Simulation summary

[r2SCAN meta-GGA] orthorhombic BaPdPtGa3 [Cmcm, #63]: mean imaginary part of the interband dielectric function from 800 to 2500 nm = 32
[r2SCAN meta-GGA] Pd3CuSb8 [R-3]: mean imaginary part of the interband dielectric function from 800 to 2500 nm = 45
[r2SCAN meta-GGA] hexagonal LaAgSn [P63/mmc, #194]: mean imaginary part of the interband dielectric function from 800 to 2500 nm = 24
[r2SCAN meta-GGA] Ti10CSb6 [P-31m]: mean imaginary part of the interband dielectric function from 800 to 2500 nm = 38
[r2SCAN meta-GGA] tetragonal Sc2Ir5InSi2 [P4/mbm, #127]: mean imaginary part of the interband dielectric function from 800 to 2500 nm = 31
[r2SCAN+rVV10] rhombohedral La8GeSb3Te4 [R-3m, #166]: mean imaginary part of the interband dielectric function from 800 to 2500 nm = 1.6
[r2SCAN meta-GGA] orthorhombic PrNiSi2 [Cmcm, #63]: mean imaginary part of the interband dielectric function from 800 to 2500 nm = 19
[r2SCAN meta-GGA] PdAu5Zn4 [P4/mmm]: mean imaginary part of the interband dielectric function from 800 to 2500 nm = 30
[r2SCAN meta-GGA] tetragonal CaMoNiP2 [I-4m2, #119]: mean imaginary part of the interband dielectric function from 800 to 2500 nm = 18
[r2SCAN+rVV10] TaTe2 [Pnma]: mean imaginary part of the interband dielectric function from 800 to 2500 nm = 19
[r2SCAN meta-GGA] hexagonal HoIr3B2 [P6/mmm, #191]: mean imaginary part of the interband dielectric function from 800 to 2500 nm = 31
[r2SCAN+rVV10] tetragonal Ta10TeSe3 [P4mm, #99]: mean imaginary part of the interband dielectric function from 800 to 2500 nm = 27
[r2SCAN meta-GGA] orthorhombic HoIrGe [Pnma, #62]: mean imaginary part of the interband dielectric function from 800 to 2500 nm = 23
[r2SCAN meta-GGA] hexagonal LaAl2 [P6/mmm, #191]: mean imaginary part of the interband dielectric function from 800 to 2500 nm = 16
[r2SCAN meta-GGA] rhombohedral BiMo6Se8 [R-3, #148]: mean imaginary part of the interband dielectric function from 800 to 2500 nm = 16
[r2SCAN meta-GGA] Cu4Au [I4/m]: mean imaginary part of the interband dielectric function from 800 to 2500 nm = 12
[r2SCAN meta-GGA] tetragonal SrRuPdAs2 [I-4m2, #119]: mean imaginary part of the interband dielectric function from 800 to 2500 nm = 21
[r2SCAN meta-GGA] tetragonal Sc2Cu3Ag [P4mm, #99]: mean imaginary part of the interband dielectric function from 800 to 2500 nm = 16
[r2SCAN meta-GGA] tetragonal Y4HfZn5 [P4/mmm, #123]: mean imaginary part of the interband dielectric function from 800 to 2500 nm = 19
[r2SCAN meta-GGA] monoclinic La2NiGe2 [C2/m, #12]: mean imaginary part of the interband dielectric function from 800 to 2500 nm = 26
[r2SCAN meta-GGA] HfRh4Zn2In [P4/mmm]: mean imaginary part of the interband dielectric function from 800 to 2500 nm = 25
[r2SCAN meta-GGA] monoclinic Ba2Zn2Ga3 [C2/m, #12]: mean imaginary part of the interband dielectric function from 800 to 2500 nm = 26
[r2SCAN meta-GGA] monoclinic Pd2Au5Zn5 [C2/m, #12]: mean imaginary part of the interband dielectric function from 800 to 2500 nm = 42
[r2SCAN meta-GGA] orthorhombic Zr3AuO [Cmcm, #63]: mean imaginary part of the interband dielectric function from 800 to 2500 nm = 29